Calculated properties

At the optPBE-vdW level, Pb4Sn2Mg2Te3S5 in P1 (remark: doubtful: it includes the strain energy of another functional's geometry) shows an excess enthalpy over a mechanical mixture of C2/m Pb2SnMgTe4 and C2/m Pb2SnMgS4 of 51.96 meV atom⁻¹.
According to optPBE-vdW, Pb2SnMgTeS3 in P-1 (remark: doubtful: it includes the strain energy of another functional's geometry) has an excess enthalpy over a mechanical mixture of C2/m Pb2SnMgTe4 and C2/m Pb2SnMgS4 of 48.02 meV atom⁻¹.